At the DFT-PBE level, Sr2HfSnO6 in P4/mmm, #123 (at 6 GPa) shows a volume of 13.6 Å³/atom.
At the DFT-PBE level, Ga3P2As in Imm2 shows a calculated band gap of 1.03 eV.